Computed values

## LaLiO4V [P4/nmm, #129], spin-paired calculation
GGA-PBE results
relative energy vs. FM start: 57.83 meV per V atom